| crystal | system | method | remark | total energy relative to the wurtzite structure [meV per formula unit] |
|---|---|---|---|---|
| (Mg, Ge) co-doped layered hexagonal AlN with 12.5% Mg and 12.5% Ge on the cation sites, layers held flat | zero external stress, random alloy modelled by one Al36Mg6Ge6N48 SQS | HSE06 on r2SCAN+rVV10 geometries | not checked against measurements | 233.7 |
| rock salt Zn0.67Mg0.33O with Ce on 4.17% of the cation sites and compensating vacancies on 4.17% of the cation sites | stress-free, one quasi-random Zn28Mg16Ce2O48 cell | HSE06 on r2SCAN+rVV10 geometries | the same calculation in r2SCAN+rVV10 missed its lab check | 72.0 |
| layered hexagonal (held flat) GaN with Li on 2.08% of the cation sites and Hf on 4.17% of the cation sites | stress-free, one quasi-random Ga45Hf2LiN48 cell | LDA | not checked against measurements | 408.4 |
| sphalerite-type GaN with P on 2.08% of the anion positions | supercell of Ga48PN47, σ_ij = 0 for all components | r2SCAN+rVV10 | not checked against measurements | 11.0 |